First-principles data

At the GGA-PBEsol level, Zr3Ru4Ga in C2/m shows a calculated bandgap of 0.00 eV.